Simulation summary

compound  theory  remark  electron effective mass (mean) [m₀]
amorphous In_3Si_1Zn_2O_x  TASK  a learned potential made the glass; not checked against measurements  0.319